{"formula": "gaseous Rh(SiH3)(CO)4", "case": "name: tetracarbonyl(silyl)rhodium", "xc": "binary-encounter-Bethe (BEB) theory on G0W0 levels//ωB97X-D3(BJ)", "remark": "not checked against measurements", "electron-impact total ionization cross section (TICS) at 70 eV [Å²]": 21.6, "electron-impact total ionization cross section (TICS) at 100 eV [Å²]": 21.6, "electron-impact total ionization cross section (TICS) at 200 eV [Å²]": 18.0, "electron-impact total ionization cross section (TICS) at 500 eV [Å²]": 11.0, "electron-impact total ionization cross section (TICS) at 1000 eV [Å²]": 6.76}
{"formula": "gaseous WO(OH)", "case": "name: hydroxooxotungsten", "xc": "binary-encounter-Bethe (BEB) theory on G0W0 levels//ωB97X-D3(BJ)", "remark": "not checked against measurements", "electron-impact total ionization cross section (TICS) at 70 eV [Å²]": 9.14, "electron-impact total ionization cross section (TICS) at 100 eV [Å²]": 9.05, "electron-impact total ionization cross section (TICS) at 200 eV [Å²]": 7.45, "electron-impact total ionization cross section (TICS) at 500 eV [Å²]": 4.53, "electron-impact total ionization cross section (TICS) at 1000 eV [Å²]": 2.79}
{"formula": "gaseous AuCl(PMe3)", "case": "name: chloro(trimethylphosphine)gold", "xc": "binary-encounter-Bethe (BEB) theory on G0W0 levels//ωB97X-D3(BJ)", "remark": "not checked against measurements", "electron-impact total ionization cross section (TICS) at 70 eV [Å²]": 23.7, "electron-impact total ionization cross section (TICS) at 100 eV [Å²]": 22.8, "electron-impact total ionization cross section (TICS) at 200 eV [Å²]": 17.9, "electron-impact total ionization cross section (TICS) at 500 eV [Å²]": 10.4, "electron-impact total ionization cross section (TICS) at 1000 eV [Å²]": 6.30}
{"formula": "gaseous Ga(CF3)", "case": "name: (trifluoromethyl)gallium", "xc": "binary-encounter-Bethe (BEB) theory on G0W0 levels//ωB97X-D3(BJ)", "remark": "not checked against measurements", "electron-impact total ionization cross section (TICS) at 70 eV [Å²]": 8.10, "electron-impact total ionization cross section (TICS) at 100 eV [Å²]": 8.48, "electron-impact total ionization cross section (TICS) at 200 eV [Å²]": 7.66, "electron-impact total ionization cross section (TICS) at 500 eV [Å²]": 5.13, "electron-impact total ionization cross section (TICS) at 1000 eV [Å²]": 3.32}
{"formula": "gaseous ZnMe2(OMe2)", "case": "name: (dimethyl ether)dimethylzinc", "xc": "binary-encounter-Bethe (BEB) theory on G0W0 levels//ωB97X-D3(BJ)", "remark": "not checked against measurements", "electron-impact total ionization cross section (TICS) at 70 eV [Å²]": 17.6, "electron-impact total ionization cross section (TICS) at 100 eV [Å²]": 17.5, "electron-impact total ionization cross section (TICS) at 200 eV [Å²]": 14.5, "electron-impact total ionization cross section (TICS) at 500 eV [Å²]": 8.98, "electron-impact total ionization cross section (TICS) at 1000 eV [Å²]": 5.62}